Calculated properties

Calculations on the reaction SiH3Cl(g) → SiH3* + Cl* (dissociative adsorption) at the two atoms of one dimer (bare Si and bare Si) on otherwise Cl-covered Si(001)-2×1 (2.36 nm² cell) with HSE06-D3(BJ)//r2SCAN+rVV10 with a ωB97M-V cluster correction (remark: r2SCAN+rVV10 missed its lab check on barriers) yield an E(TS) − E(adsorbed reactants) of 0.33 eV, a barrier height measured from the separated reactants of -0.48 eV and a reverse barrier height of 1.97 eV.

With r2SCAN, we obtain for N replacing O paired with C replacing Si in quartz (O2Si) [P3221] (charge 0, C1 symmetry, local vibrational mode: the 3rd highest of 4, in a phonon gap) (remark: its lab check passed, but had no case like this; may lie within the host's longitudinal optical band) a wave number within the harmonic approximation of 904 1/cm, a vibrational frequency in the harmonic approximation with the defect's C labelled as ¹³C rather than ¹²C of 893 1/cm and a harmonic frequency ω with nitrogen-15 substituted for the defect's nitrogen-14 atom of 901 1/cm.